formula, system, functional, remark, ΔETS relative to the clean surface (gas-phase reference for both) [eV]
the reaction Mo((CH3)3CN)2(N(CH3)2)2* → Mo((CH3)3CN)2(CH3NCH2)(N(CH3)2)* + H* on Mo(321) precovered with 16.2 B per nm², 1.67 nm² cell, rev-vdW-DF2, "this method missed its lab check on clean surfaces' barriers; the barrier may be far too high, as the path may not begin at the reactant's lowest pose; only an estimate, as no saddle converged; the clean surface's value is doubtful", 1.49
reaction Ir(EtCp)(chd)* → Ir(cyclo[CH2CHCHCHCHCH])(EtCp)* + H* on Ir(111) precovered with 5.6 NH per nm², "1.61 nm² cell, chd: 1,3-cyclohexadiene", r2SCAN+rVV10//rev-vdW-DF2, the same calculation in rev-vdW-DF2 missed its lab check on clean surfaces' barriers; counts from the reactant's rearranged layer; the search may have missed a lower arrangement of the layer; it binds differently on the clean surface, 1.08